{"compound": "AlGa2AsTe3", "space_group": "Cm", "method": "r²SCAN+rVV10", "electron density of states mass [m_e]": 0.46, "effective density of conduction states at 300 K [per cm³]": 8e+18, "distance to the next conduction band [eV]": 0.19, "hole mass [m_e]": 0.53, "hole density of states mass [m_e]": 1.6, "effective density of valence states at 300 K [per cm³]": 5.2e+19}
{"compound": "intermetallic BaPt2CuGa4", "space_group": "R-3m", "method": "r2SCAN meta-GGA", "volume [Å³/atom]": 19}